Simulation summary

ZrO2 (space group P42/nmc), -3.6% biaxial strain in the (110) plane by BLYP → electron band mass 0.76 m_e